trigonal ZrTe₂ [P-3m1, trigonal], biaxially strained by +0.75% in the (0001) plane by PBE+D3(BJ) => volume 28.7 Å³/atom